DFT results

Q: What does HSE06 give for the (010) surface plane of Bi2S2Se [#71] (11.1 Å thick)?
A: The surface energy is 0.11 J/m2.

Q: What does MACE-MPA-0 (machine-learned potential) give for the (101) surface plane of CaMnSb2 [#129] (11.9 Å thick) (remark: not the ground state)?
A: The surface energy is 0.51 J/m2.

Task: estimate the r2SCAN+SOC result for the (110) surface plane of MgTiAu4 [#123] (4.8 Å thick) (remark: doubtful: it includes the strain energy of another functional's geometry).
Answer: surface energy 1.09 J/m2

Task: estimate the MACE-MPA-0 (machine-learned potential) result for the (100) surface of Ce2Pd2In [P4/mbm] (3.8 Å film).
Answer: surface energy 1.12 J/m2

Task: estimate the HSE06 result for the (100) surface plane of In3AsSSe2 [#31] (8.2 Å thick).
Answer: surface energy 0.32 J/m2

Task: estimate the r2SCAN result for the (001) surface plane of LuVO3 [#62] (7.7 Å thick).
Answer: surface energy 1.75 J/m2

Task: estimate the GAM result for the (001) surface plane of Sc2CoSiGe [#12] (8.3 Å thick) (remark: doubtful: it includes the strain energy of another functional's geometry).
Answer: surface energy 1.38 J/m2

Task: estimate the LDA result for the (11-20) surface plane of AlGeP [#156] (7.8 Å thick) (remark: doubtful: it includes the strain energy of another functional's geometry).
Answer: surface energy 1.13 J/m2

Q: What does PET-MAD-S 1.6 (machine-learned potential) give for the (010) surface plane of CsRb2LaF6 [#12] (7.0 Å thick)?
A: The surface energy is 0.19 J/m2.

Task: estimate the HSE06 result for the (11-20) surface plane of Cd2ZnSe3 [#156] (10.5 Å thick).
Answer: surface energy 0.29 J/m2

Q: What does r2SCAN+D3(BJ)-ATM give for the (110) surface plane of Mg2NbPd3 [#123] (6.2 Å thick)?
A: The surface energy is 1.76 J/m2.

Q: What does HSEsol give for the (100) surface plane of Ag7Al [#139] (8.1 Å thick) (remark: doubtful: it includes the strain energy of another functional's geometry)?
A: The surface energy is 1.12 J/m2.